Computed values

Formula, Space group, Method, Energy of mixing from CsNaPH and CsKPH in the P3m1 structure [meV/atom]
rhombohedral Cs3KNa2P3H3, #146, HSE06, 0.747